Computed values

HSE06 predicts that TaNbMo6 (P4/mmm) has a lowest optical phonon at the zone centre (negative if imaginary) of 134.5 cm⁻¹. r2SCAN gives NaGaSTe (Cc) (on the lattice of AgGaSTe) a lowest optical phonon at the zone centre (negative if imaginary) of 32.57 cm⁻¹. PET-OMAD-S (machine-learned potential) predicts that Ga3 In1 P3 Sb1 (R3m) (same cell size and shape as InAl3P3Sb) has a lowest optical phonon at the zone centre (negative if imaginary) of 42.12 cm⁻¹. PBEsol predicts that Li2TlAlSe2S2 (C2) has a lowest optical phonon at the zone centre (negative if imaginary) of 62.02 cm⁻¹. rVV10 predicts that H2 N1 Na1 (P-421m) (-1% equibiaxial strain in (001)) has a lowest optical phonon at the zone centre (negative if imaginary) of 138.5 cm⁻¹. PBEsol gives Ge2 In1 Li1 O6 (R3) a lowest optical phonon at the zone centre (negative if imaginary) of 157.7 cm⁻¹. PBEsol predicts that BeZnS2 (P-4m2) has a lowest optical phonon at the zone centre (negative if imaginary) of 144.6 cm⁻¹, a mean lattice thermal conductivity at 300 K of 29.89 W/(m K), a lattice thermal conductivity across the c axis at 300 K of 33.55 W/(m K), a lattice thermal conductivity along the c axis at 300 K of 22.57 W/(m K), a mean lattice thermal conductivity at 300 K with a single isotope of each element of 33.29 W/(m K) and a mean electronic relative permittivity of 5.737. PBEsol gives Ga1 In1 Na2 S4 (I-42m) a lowest optical phonon at the zone centre (negative if imaginary) of 69.33 cm⁻¹, a mean electronic relative permittivity of 4.611 and a long-wavelength refractive index (mean over directions) of 2.147.